First-principles data

Formula & Space group & Method & Remark & Fe–neighbour distance averaged over the 8 closest atoms [Å] \\
\hline
Cr₂FePd₂ & Cmcm & PBEsol & - & 2.510 \\
FeCo₅Al₃Si₃ & Imm2 & r2SCAN & doubtful & 2.409 \\
MnFe₅Al₃ & Fmm2 & PBEsol & doubtful & 2.434 \\